[DFT (PBEsol)] OTi3 (space group P312), relaxed using the r2SCAN functional: average Fermi velocity = 1.70 ×10⁵ m/s